| formula | symmetry | system | theory | remark | result |
|---|---|---|---|---|---|
| ScTe | P63/mmc, hexagonal | -0.75% biaxial strain in the (10-10) plane | MACE-MPA-0 (machine-learned potential) | - | energy relative to the unstrained cell 0.874 meV/atom; mean in-plane stress, positive in tension -0.733 GPa |
| C6Cl2N4S2 | P21/c, monoclinic | at 4 GPa | DD-RSH-CAM | - | theoretical smallest direct gap 2.557 eV |
| Ir4CuPd3 | Fmm2, orthorhombic | - | LDA | - | density of states within about 0.2 eV of the Fermi level 1.232 states/eV per atom |
| Zr3GeO8 | I-42m, tetragonal | -1.6% uniaxial strain along [001] | LDA | - | theoretical band gap 3.88 eV |
| Mg4ZnS5 | R3m | - | GW (G0W0@r2SCAN) | - | theoretical band gap 4.46 eV |
| SnBiS | C2/m | - | r2SCAN+rVV10 | - | mean distance from the Sn site to its 2 nearest neighbours 2.435 Å |
| Ag4C4N4Te3S | Pm | +4.5% biaxial strain in the (001) plane, other dimensions held | GW (G0W0@HSE06) | - | theoretical smallest direct gap 3.325 eV; median energy of the optical transitions 7.190 eV |
| Hg2MgSTe2 | I-4m2, tetragonal | -0.5% biaxial strain in the (110) plane | B3PW91 | - | theoretical smallest direct gap 1.261 eV |
| Cd5Hg2Se7 | R3m, rhombohedral | - | Stillinger-Weber (force field) | - | shear modulus (Hill average) 27.23 GPa; Young's modulus (Hill average) 69.75 GPa; elastic constant C11 92.27 GPa; elastic constant C12 34.81 GPa; elastic constant C13 31.88 GPa; elastic constant C33 95.23 GPa |
| ZrTa2Fe3 | P4/mmm, tetragonal | spins alternating (110) planes | TM | - | net magnetic moment 0.00 μB per atom |
| Cu3Pb3Se5Te | P3m1, trigonal | - | SevenNet-l3i5 (machine-learned potential) | without LO-TO splitting | highest zone-center phonon frequency 151 cm⁻¹ |
| CaPb3Ge2O8 | C2, monoclinic | -0.5% uniaxial strain along [010] | DD-r2SCANH | - | theoretical smallest direct gap 4.916 eV |
| TlSe-type InGaSe2 | I4/mcm | +2.4% uniaxial strain along [110] | HSE06 | - | theoretical band gap 0.30 eV |
| VMn2Si | P4/mmm, tetragonal | +3% biaxial strain in the (001) plane, other dimensions held | LDA | - | density of states within about 0.2 eV of the Fermi level 0.878 states/eV per atom; mean Fermi velocity 2.292 10⁵ m/s; spin polarisation near the Fermi level -47.25 %; largest spin moment on one atom 0.510 μB |
| Cd2InSbO6 | R3, rhombohedral | - | SevenNet-0+D3(BJ) (machine-learned potential) | - | volume 12.9 Å³ per atom |
| K2TeO4 | I4/mmm, tetragonal | - | LMBJ | - | mean electron effective mass 1.00 electron masses |